Q: What does r2SCAN meta-GGA give for a free-standing 1.1 nm thick (100) film of CuAl₂ (No. 140) (11-atomic-layer slab with two Al-terminated surfaces, each cleaved 1.09 Å above the underlying Al layer, top side carrying an ordered H adlayer of 3.5 × 10¹⁴ atoms/cm²) (remark: partly reconstructed from the ideal cut)?
A: The perpendicular offset Δz of H above the highest-lying atom of the film is 1.56 Å and the d_min(H_ads–Al) is 1.59 Å.